## monoclinic In₅Sn(010) surface (space group #12), d_slab = 5.1 Å
DFT-PBEsol results
surface energy σ: 0.5 J/m²

## Li2TaNbO6 (space group R3)
DFT-r2SCAN results
a-axis lattice constant: 5.133 Å
lattice parameter c: 13.84 Å

## tetragonal Pb₂F₂ClBr (space group #99), neutral Va_F center, 24-atom supercell, referenced to the pure elements
SevenNet-l3i5 (machine-learned potential) results
E_f: 4.1 eV

## ordered Sb₂Se₁.₅Te₁.₅, 2D sheet
DFT-PBE results
a-axis lattice constant: 4.187 Å
lattice constant b: 7.257 Å
thickness between the outermost atoms: 7.186 Å